Computed values

With GLLB-SC, we obtain for In2GaAlAs4 (Pmm2) an electron effective mass m* of 0.06 m_0.
With PET-OMAD-S (machine-learned potential), we obtain for LiAsSe$_{2}$ (Cm, #8) a heat of formation of -0.55 eV per atom.
Calculations on InYAg$_{2}$Te$_{4}$ (P222$_{1}$, #17) (SL with (m, n) = (2, 2)) with DFT (LDA) yield a mean atomic volume of 32.8 Å3/atom.
Calculations on Al$_{2}$In$_{2}$AsPSb$_{2}$ (Pmm2, #25) (SL with (m, n) = (2, 2)) with DFT-PBE yield a heat of formation of -0.21 eV per atom.
With DFT (LDA), we obtain for Mo$_{2}$S$_{2}$TeSe (R3m, #160) (SL with (m, n) = (1, 1)) an electron effective mass m* of 0.53 m_0.
Calculations on PtK$_{2}$Se$_{2}$ (Immm, #71) with DFT-r2SCAN yield a calculated electronic band gap of 1.25 eV.
With vdW-DF, we obtain for a sheet of MoSeTe (two layers, parallel, Te over Mo) a calculated electronic band gap of 0.30 eV.
Calculations on WMoSi$_{4}$ (P4/mmm, #123) (SL with (m, n) = (1, 1)) with DFT-PBEsol yield a mass per unit volume of 8.122 g cm⁻³, a ⟨d$_{NN}$⟩ of 2.595 Å, a cell parameter a of 3.200 Å, a cell parameter along the c axis of 7.828 Å, an avg. distance from Mo to its 10 NNs of 2.606 Å and an avg. distance from W to its 10 NNs of 2.613 Å.
With DFT-PBEsol, we obtain for FeCo$_{2}$BSn (P4/mmm, #123) a density of states within about 0.4 eV of the Fermi energy of 0.913 states/eV per atom, an electron spin polarization in an energy window around E$_{F}$ of -21.08 % and a highest spin magnetic moment among all atomic sites of 0.778 Bohr magnetons.
With DFT-HSE06, we obtain for a two-dimensional structure of Bi$_{2}$Te$_{2}$Se (180°-twisted bilayer, Te-on-Te stacking) an E$_{vac}$ − E$_{VBM}$ of 5.50 eV.
With DFT-PBEsol, we obtain for GaAlB$_{4}$N$_{6}$ (Pm, #6) (SL with (m, n) = (1, 1)) a directionally averaged hole effective mass (harmonic mean) of 0.807 m_0.
Calculations on a two-dimensional structure of SnS$_{2}$ (parallel bilayer, S-on-S stacking) with r2SCAN+D3(BJ) yield an adhesion energy between the two layers of 0.164 J/m^2.